First-principles data

Q: What does r2SCAN give for BSi2As (I-42d, #122) (+1% biaxial strain in the (100) plane) (remark: without LO-TO splitting)?
A: The highest optical phonon frequency at Γ is 741 cm^-1.

Q: What does G0W0+BSE give for Rb3BAs2 (C2/c, #15) (at 3 GPa)?
A: The binding energy of the lowest zero-momentum exciton is 0.690 eV.

Task: estimate the r2SCAN result for GaCuNi2 (P4/mmm, #123) (+4.5% shear strain between [110] and [001]).
Answer: mean nearest-neighbour distance 2.449 angstrom, smallest first-neighbour distance of gallium 2.449 angstrom and maximum first-shell Ga–neighbour separation r_max 2.594 angstrom

Task: estimate the HSE06 result for AlNiTi4 (I422, #97).
Answer: minimum optical phonon frequency ω_min at the Γ point (imaginary modes negative) 51.39 cm^-1

Task: estimate the r2SCAN result for PtAuSrSi2 (I-4m2, #119).
Answer: ρλ along the c-axis 13.14 10⁻¹⁶ Ω m²

Task: estimate the r2SCAN result for Ru2V (Immm, #71) (+1.6% biaxial strain in the (100) plane) (remark: without LO-TO splitting).
Answer: highest optical phonon frequency at Γ 227 cm^-1

Q: What does revTPSS give for SrCa5S2Se4 (C2/m)?
A: The hole conductivity effective mass (directional harmonic mean) is 0.470 mₑ.

Q: What does PET-OMat-S (machine-learned potential) give for MnK2I5Br (I4mm, #107)?
A: The V/N is 39.3 Å³/atom.

Task: estimate the HSE06 result for YAu2Zn3 (P6/mmm) (on the lattice of YNi2Zn3).
Answer: D(E) averaged from about 0.2 eV below to about 0.2 eV above EF 0.328 states/eV per atom

Q: What does PBEsol give for SrPb3O4 (Cmmm, #65)?
A: The bulk elastic modulus is 98 GPa.

Q: What does GW (G0W0 from HSE06) give for Ca4LaB3O10 (Cm) (at 2.5 GPa)?
A: The theoretical band-gap energy is 7.04 eV.

Task: estimate the r2SCAN result for ordered Mg0.25Cd0.75Se0.25S0.75 (R3m, #160).
Answer: ρ 4.367 g/cm^3, mean nearest-neighbour distance 2.507 angstrom, a-axis length 8.320 angstrom, unit-cell parameter c 10.21 angstrom, average distance between S and its 4 nearest neighbours 2.530 angstrom and average distance between Se and its 4 nearest neighbours 2.612 angstrom

Task: estimate the MACE-MPA-0 (machine-learned potential) result for ordered Mg0.25Cd0.5Hg0.25S0.25Se0.75 (Pm, #6).
Answer: bulk elastic modulus 42 GPa

Task: estimate the HSE06 result for Al2ZnZr (P4/mmm, #123) (on the lattice of ZrAuAl2) (remark: without LO-TO splitting).
Answer: highest optical phonon frequency at Γ 312 cm^-1

Task: estimate the HSE06 result for BaIrZn3 (I4mm).
Answer: D(E) averaged from about 0.2 eV below to about 0.2 eV above EF 0.344 states/eV per atom

Q: What does PET-MAD-S 1.6 (machine-learned potential) give for ordered GaP0.8Sb0.2 (Imm2, #44)?
A: The V/N is 21.7 Å³/atom.

Task: estimate the r2SCAN+D3(BJ) result for Sc3VO4Cl4 (Fmm2) (remark: without LO-TO splitting).
Answer: highest optical phonon frequency at Γ 671 cm^-1

Task: estimate the PET-MAD-S 1.6 (machine-learned potential) result for RbCsHBr (R3m, #160).
Answer: V/N 37.2 Å³/atom

Task: estimate the BEEF-vdW result for SnPdAg (R-3m, #166) (remark: doubtful: it includes the strain energy of another functional's geometry).
Answer: E_form -0.18 eV per atom

Task: estimate the PBEsol result for Ba2CuN2 (I4/mmm).
Answer: E_form -0.41 eV per atom

Task: estimate the r2SCAN result for titanium monosilicide (P4/mmm, #123) (on the lattice of TiAl) (remark: without LO-TO splitting).
Answer: highest optical phonon frequency at Γ 275 cm^-1

Q: What does PBEsol give for Al4SrS7 (C2/c, #15) (+1% uniaxial strain along [010])?
A: The theoretical band-gap energy is 2.67 eV.

Task: estimate the HSE06 result for delta-WN (P-6m2).
Answer: D(E) averaged from about 0.4 eV below to about 0.4 eV above EF 0.378 states/eV per atom

Q: What does HSE06 give for ordered Hg0.75Zn0.25S (R3m, #160)?
A: The CBM effective mass is 0.08 mₑ.